S3 Se1 Sn1 Ti1 (#8), two-dimensional structure, 2-layer-thick film by r²SCAN (remark: doubtful) -> IP 6.47 eV
wurtzite-derived BeSiN2(010), film thickness 14.4 Å by HSE06 -> IP 7.20 eV
F2 O2 U1 (#166), two-dimensional structure, 2-layer-thick film by SOGGA -> IP 8.63 eV
O6 Ru2 Sr1(10-11) (#193), film thickness 4.1 Å by r²SCAN -> IP 5.60 eV